First-principles data

Within HSE06-D3(BJ) on r2SCAN+rVV10 geometries, a bilayer of ZrSSe (Se-Zr-S from the bottom) on GaSe midway between AbbA BaC and AbbA CbA stacking (sites labeled bottom to top, uppercase for anions and lowercase for cations, strained to the same lattice parameter) (remark: not checked against measurements; sensitive to the layer spacing, which this method didn't relax) is found to have a sliding energy relative to the AbbA BaC registry of 9.72 meV per unit cell.